Within WC, tetragonal Cd2LaTaN4 [I-4m2] (at a pressure of 6 GPa) is found to have a mean atomic volume of 13.6 Å³/atom.

Within SevenNet-l3i5 (machine-learned potential), orthorhombic HfWO4 [Cmmm] (remark: doubtful: it relaxed to a cell whose proportions differ from the given one's by over 8%) is found to have a mean atomic volume of 12.5 Å³/atom.

Within DFT (PBEsol), monoclinic Ti5MoIr6 [Pm] (-1.5% (010) biaxial strain) is found to have a mean atomic volume of 14.4 Å³/atom.

W2MoS6O3 [Cmmm] was studied in PET-OMat-S (machine-learned potential), where its mean atomic volume equals 23.3 Å³/atom.